Compound	Symmetry	System	Functional	Remark	ΔE_sub [eV]
monoclinic SrCa2YPt	P2/m	K at the Sr position, 1 in 6	r2SCAN	doubtful: it includes the strain energy of another functional's geometry	0.4
tetragonal InGa5As6	P-4m2	Zn at the Ga position (site 3 of 3), 1 in 20	r2SCAN	-	0.7
tetragonal Ge3Si5	I-42m	N at the Ge position (site 1 of 2), 1 in 12	PBEsol	-	1.1
SrPdP	P213	Co substituting for Pd, 1 in 8	PET-OMat-S (machine-learned potential)	-	0.7
orthorhombic LaAl	Cmcm	Sn at the Al position (10-fold site), 1 in 16	r2SCAN	-	-0.5
rhombohedral Al3B2P5	R3m	Cd at the Al position (site 2 of 3), 1 in 9	SCAN+rVV10	doubtful: it includes the strain energy of another functional's geometry	2.3
Pt3Pd13	Amm2	Au substituting for Pd (site 2 of 7), 1 in 26	HSE06	-	-0.1
TaAs	I41md	Pb substituting for Ta, 1 in 18	rev-vdW-DF2	doubtful: it includes the strain energy of another functional's geometry	4.5
CaGeO3 wollastonite	P-1	Bi substituting for Ca (site 3 of 3), 1 in 6	HSE06	doubtful: it includes the strain energy of another functional's geometry	7.1
monoclinic Ge4Si3	Cm	Al at the Ge position (site 6 of 8), 1 in 24	r²SCAN+rVV10	doubtful	0.4
β-diniobium carbide	-	Ti at the Nb position, 1 in 18	MS1	doubtful: it includes the strain energy of another functional's geometry	-0.1
monoclinic ZrNi2In5	C2/m	Co at the Ni position, 1 in 8	r2SCAN	-	0.8